We ran r2SCAN meta-GGA on a hydrogen–carbon defect pair (H_i–C_B) in c-BN (charge +1, C3v symmetry, atom: the defect's H, with 1 N and 1 C as neighbours) and found that its bond angle N-H-C is 180 degrees, its distance H···N (to the nearest acceptor that the N-H faces) is 2.03 Å, its distance N···N (to the nearest acceptor that the N-H faces) is 2.87 Å and its angle N-H···N (to the nearest acceptor that the N-H faces) is 135 degrees.